r²SCAN+rVV10 run on ordered CuAlTe1.5Se0.5 (C2, No. 5) finished: G = 28 GPa, modulus of elasticity in tension = 73 GPa
r2SCAN run on Li2In2SiS6 (Cc) finished: G = 19 GPa, modulus of elasticity in tension = 47 GPa